Calculated properties

Task: estimate the r2SCAN+rVV10 result for the reaction O-GaCl2* + H2O → O-GaCl(OH)* + HCl (co-reactant's ligand exchange; following O-H* + GaCl3 → O-GaCl2* + HCl; the grafted Ga is bonded to one O and one OH of the surface) on OH-covered wurtzite ZnO(0001) with 5.6 bridging OH groups per nm² (surface cell area 1.08 nm²) (remark: the polar slab has an unscreened field; the reference surface relaxed to a lower form; the saddle covers only part of the step).
Answer: Bader charge on the reacting Ga atom in the transition state 1.79 e and Bader charge on the reacting Cl atom in the transition state -0.63 e

Q: What does r2SCAN+rVV10 give for the reaction AsH3(g) → AsH2* + H* (dissociative adsorption; AsH2 goes to the Ga atom and H to the As atom) at two top atoms that face each other across a trough (bare Ga and bare As) on bare GaAs(110) (surface cell area 1.35 nm²)?
A: The Bader charge on the reacting Ga atom in the transition state is 0.72 e and the Bader charge on the reacting H atom in the transition state is 0.03 e.